Computed values

formula & space group & functional & magnetization M [μ_B/atom] \\
\hline
AlCuSeTe & I2$_1$2$_1$2$_1$ & HSE06 & 0.00 \\